Computed values

According to PBEsol on HSE06 geometries, an interstitial vanadium atom in silicon (charge +1, spin 2, about D2d symmetry, nucleus: V with 10 Si at 2.47 to 2.75 Å, part of the defect and with the most spin) (remark: not checked against measurements; the ground state is unsure; not a gapped ground state in this method) has a ⁵¹V nuclear quadrupole coupling constant (NQCC) of -0.61 MHz.